HSE06 gives wurtzite GaN with 8.33% Be and 8.33% Sn on the cation sublattice (fully relaxed Ga₄₀Be₄Sn₄N₄₈ supercell, one special quasi-random structure) (remark: not checked against measurements) a stiffened longitudinal acoustic velocity along c of 7.95 km/s.
LDA on r2SCAN geometries gives the stacking fault (5,2) on (0001) in SiC [P63mc] (4H polytype, Zhdanov numbers counted towards the Si face) an electron potential energy discontinuity at the fault, positive if higher on the cation-face side of -0.188 eV.
r2SCAN with half a core hole predicts that the mean spectrum of 8 random O atoms in amorphous-phase InGaZnO₄ (undefected host, quenched structure no. 1, broadening width 1 eV, energies corrected to reproduce the experimental peak in ZnO) (remark: such values missed their lab check; a learned potential made the glass) has an E_onset (O K-edge, σ = 0.25 Mb) of 531.93 eV, an O K-edge XAS intensity-weighted average energy (IWAE, 528–548 eV) of 538.78 eV and an O K-edge absorption peak energy (single peak) of 537.0 eV.
r²SCAN predicts that an O atom (bonded to 4 In; to 3 In without the defect; 2.86 Å from the defect) at interstitial H (charge -1; as H on metal; nearest metals In at 1.9 Å, In at 2.0 Å, In at 2.8 Å, In at 2.8 Å and In at 3.3 Å) in amorphous-phase In₂O₃ (remark: such values missed their lab check; a learned potential made the glass; usually not the lowest form at this charge) has an electric quadrupole coupling constant C_Q of the O-17 nucleus of -3.74 MHz and an electric-field-gradient (EFG) asymmetry η of 0.80.
r2SCAN+rVV10 predicts that Nd-doped monoclinic ZrO₂ (P21/c) with Nd on 6.25% of cation sites and charge-compensating vacancies on 1.56% of O sites (fully relaxed Zr₃₀Nd₂O₆₃ supercell, one special quasi-random structure) (remark: not checked against measurements) has a mean electronic dielectric constant of 4.85.
LAK on r2SCAN geometries predicts that Si (Fd-3m) with Ge on 0.463% of the Si sites (2.3×10²⁰ cm⁻³) (periodic array of neutral dopants, at the undoped r2SCAN lattice, no spin-orbit coupling) (remark: not checked against measurements; the relaxation didn't fully converge) has a VBM shift upon doping, with host-core alignment of 0.003 eV, a Bloch character retained by the valence band edge of 100 %, a Ge character of the VBM of 0.8 %, an E_C(doped) − E_C(undoped) with the host cores aligned of 0.001 eV, a conduction-band-edge spectral weight after doping of 100 % and a projection of the CBM state onto Ge of 0.5 %.
PBEsol ΔSCF on r2SCAN+rVV10 geometries predicts that a surface Rh atom (bonded to 9 Rh, and to F of the adsorbate; level with the adsorbate-free surface's top heavy atom; one of 2 alike) beside intact adsorbed SF4 on bare Rh(111) surface (surface coverage 1.01 nm⁻²) (remark: its lab check passed, but had no case like this) has a binding energy of the Rh 3d5/2 photoemission line (zero at the Fermi level, calibrated using one measured line) of 306.91 eV and a Rh 3d5/2 BE shift from the substrate signal of -0.31 eV.
r²SCAN predicts that Cl at the coincidence interface of Cu(111) with N-terminated wurtzite AlN(000-1) (one solute atom per 0.72 nm², matched at 13:9 surface cells, rotated by 13.9°, AlN strained by -2.2% and -2.2%) (remark: this method missed its lab check; an idealized interface, with no sites tried inside the AlN; the fracture surfaces are metastable; the conductor would break within itself first; includes a transfer of charge that parted faces wouldn't have) has a Rice-Wang change in work of separation per solute atom, solute on the AlN fracture surface (negative if embrittling) of -1.55 eV and a change in ideal work of separation per unit area on solute segregation, solute remaining on the AlN surface of -0.35 J m-2.
PBE0-D3(BJ) predicts that gaseous Zn(OEt)2 has a dipole moment μ of 1.78 D, a HOMO level of -7.35 eV, a computed ε_LUMO − ε_HOMO of 6.69 eV, a zero-point vibrational correction of 366.5 kJ mol⁻¹, a standard absolute molar entropy, 298 K of 418 J/(mol K) and a harmonic wavenumber of the strongest infrared band of 1161 cm^-1.
r2SCAN+rVV10//rev-vdW-DF2 gives the elementary step MoHCl₃* + H* → MoCl₃* + H₂* on Mo(110) (remark: this method puts whole depositions too far uphill) a Δ_rE for separately adsorbed species of 1.63 eV.
DD-PBE0 on HSE06 geometries gives the V_{Ga} defect in wurtzite gallium nitride [#186] (charge -1, spin 1, about Cs symmetry, nucleus: Ga with 4 N at 1.92 to 1.95 Å, 1.92 Å from the atom with the most spin, mean of 4 alike) a nuclear quadrupole coupling constant (NQCC) of gallium-69 of 12.1 MHz and a spin-up minus spin-down electron count in the atom's Voronoi cell of -0.004 electrons.
HSE06 ΔSCF on r2SCAN geometries gives a Zn atom (neighbours O at 1.93, 1.96, 1.96 and 2.06 Å; nearest metal Zn at 2.63 Å; 2.61 Å from the defect) at interstitial H (charge +1; as a hydroxyl; nearest metals Zn at 2.4 Å, Zn at 2.5 Å, Zn at 2.6 Å, In at 2.7 Å and Zn at 2.8 Å) in amorphous ternary oxide containing indium and zinc in a mole ratio of 1 to 3 (remark: not checked against measurements; a learned potential made the glass; includes a lasting rearrangement of the glass; without the cell's charged background, about 0.2 eV higher per unit of positive charge) a Zn 2p XPS binding energy shift vs. the mean over Zn atoms in the defect-free film of -0.35 eV.
ωB97M-V//ωB97X-D3(BJ) predicts that gaseous NbCl5(AsH3) (name: (arsine)pentachloroniobium) (remark: DFT may falsely share the charge between the ion's pieces) has an adiabatic minus vertical energy of the cation (relaxed cation is a loose complex of fragments) of -1.14 eV.
LAK on r2SCAN geometries gives an O atom (neighbours Ga at 1.90 Å (which has 4 O), Zn at 1.99 Å (4 O), Zn at 2.14 Å (3 O), In at 2.19 Å (5 O); 3.0 Å from the defect) at an O vacancy (charge +1; the missing O was bonded to 2 In and 2 Zn; nearest metals Zn at 2.0 Å, Zn at 2.0 Å, In at 2.5 Å, In at 2.7 Å and Zn at 2.8 Å) in amorphous indium gallium zinc oxide with an atomic ratio of In:Ga:Zn = 5:1:3 (remark: not checked against measurements; a learned potential made the glass; it may ionize in a larger cell; this form is never the stable one in HSE06) an A_iso(¹⁷O) of -77.5 MHz, a ¹⁷O hyperfine principal value (smallest in magnitude) of -70.1 MHz, an oxygen-17 principal hyperfine parameter A of intermediate magnitude of -70.4 MHz and a ¹⁷O HFC tensor principal value of greatest magnitude of -92.0 MHz.
transition-state theory on rev-vdW-DF2 on r2SCAN+rVV10 geometries gives one H₂O on free-standing 1L h-BN with a ring hexavacancy (6 edge atoms, one H each) (remark: not checked against measurements; rough, by a factor of ten or more; no tunnelling) a log10 of the through-sheet barrier-crossing rate (s⁻¹ per pore, from the gas phase at 1 bar, 25 °C) of -8.3 and a log10 of the through-sheet barrier-crossing rate (s⁻¹ per pore, from the gas phase at 1 bar, 400 °C) of -0.8.
TASK gives H_i near the a-Al₂O₃/a-SiO₂ interface (z = 5.1 Å into a-SiO₂ (z = 0 at interface 1), nearest bonded atoms 1 O at q = +1 and 1 Si at q = -1) (remark: one site in one model; its depth differs with its charge; the same calculation in HSE06 missed its lab check) an effective correlation energy U (negative for negative-U behavior), charge state 0 of -2.80 eV.